Calculated properties

* SiH(NMe2)3 adsorbed on bare TiN(111), ending in Ti, coverage 1.08 per nm², intact: rev-vdW-DF2 (remark: at best metastable, as a reacted form is lower in r2SCAN+rVV10) minimum N-Ti distance between adsorbate N and surface Ti 2.24 Å